First-principles data

At the r²SCAN level, Cu3Ag (P4/nmm, #129) shows a density of 9.59 g cm⁻³, an energy above the lowest-energy combination of other phases of 57 meV/atom, an E_coh of 3.58 eV/atom and an electronic density of states at the Fermi level N(EF) of 0.29 per eV per atom.

According to r2SCAN+rVV10, Al2Se2S (Imm2) has a modulus of rigidity (G) of 23 GPa and a Young modulus of 58 GPa.

At the r²SCAN level, Zr2Co2In (P4/mbm, #127) shows a density of 7.91 g cm⁻³, an energy above the lowest-energy combination of other phases of 1 meV/atom, an E_coh of 4.99 eV/atom and an electronic density of states at the Fermi level N(EF) of 0.74 per eV per atom.

At the r2SCAN+rVV10 level, Bi2In2Te5 (P-3m1, #164) shows a density of 7.25 g cm⁻³, an energy above the lowest-energy combination of other phases of 75 meV/atom, an E_coh of 2.79 eV/atom and an electronic density of states at the Fermi level N(EF) of 0.46 per eV per atom.

According to the study of adsorption in HSE06 (starting from r2SCAN's structures), the (111) surface of TbCu4Ag (F-43m, #216) has a HSE06 ΔE_ads(S) of -2.786 eV.

At the r²SCAN level, DyScSb (P4/nmm, #129) shows a mean atomic volume of 25.5 Å^3/atom.

According to r²SCAN, cubic perovskite SrHfO3 has a mean atomic volume of 14.0 Å^3/atom.

According to r2SCAN+rVV10, C6ON4 (P2_1/c, #14) has a modulus of rigidity (G) of 6 GPa and a Young modulus of 15 GPa.

According to r²SCAN, a V_La (q = 0) center in LaPdSb2 (P4/nmm, #129) (in the lanthanum-rich limit) has a formation energy E_f of 4.44 eV.

According to the study of adsorption in HSE06+D4 (starting from r2SCAN's structures), the (111) surface of Zr4Ir2N (Fd-3m, #227) has an energy change on hydrogen adsorption using the HSE06 hybrid functional with Grimme's D4 dispersion of -1.30 eV.

According to DD-r2SCANH with spin-orbit coupling, CuCd2GaSe4 (I-42m, #121) has a calculated energy band gap of 1.32 eV.

At the r²SCAN level, the (11-22) surface of Ti2Cr3Si (P63/mmc) (no spin) shows a work function Φ of 3.98 eV.

At the HSEsol level, Hg7Zn24GeSe32 (Cm, #8) shows a formation energy of -0.70 eV/atom.

At the r²SCAN level, hexagonal PuAl3 shows a r.m.s. velocity on the Fermi surface of 1.33 10⁵ m/s, a plasma energy along the a direction of 1.27 eV, a plasma frequency for light polarized along b of 1.27 eV and a c-axis plasma frequency of 1.54 eV.

According to r²SCAN, the (100) surface of VSbO4 (Pnna, #52) has a surface energy γ of 0.47 J m⁻².

At the r²SCAN level, the (001) surface of Zn2GeS4 (I-4) shows a surface energy γ of 0.61 J m⁻².

According to DD-r2SCANH with spin-orbit coupling, LuOI (P4/nmm, #129) has a calculated energy band gap of 4.78 eV.

At the HSE level, Pd7WSe16 (R-3, #148) shows a calculated energy band gap of 0.00 eV.

According to an optimally tuned hybrid with spin-orbit coupling, CaPbTe2 (R-3m) has a calculated energy band gap of 1.25 eV.

At the r2SCANh level, La12Bi3SbO28 (C2/m, #12) shows a bandgap calculated with spin–orbit coupling (SOC) of 2.92 eV, a density of 6.88 g cm⁻³ and an energy above the lowest-energy combination of other phases of 1 meV/atom.

At the r²SCAN level, Al2TeS2 (I41md) shows a formation energy of -1.03 eV/atom.

According to r²SCAN, Fe3Co4Si (R-3m, #166) has a net magnetization of 1.96 μ_B/atom.

According to r²SCAN, the (102) surface of ThAs2 (Pnma) has a surface energy γ of 0.91 J m⁻².

At the r2SCAN+rVV10 level, β-NaFeO2-type MgSnN2 shows a modulus of rigidity (G) of 66 GPa and a Young modulus of 170 GPa.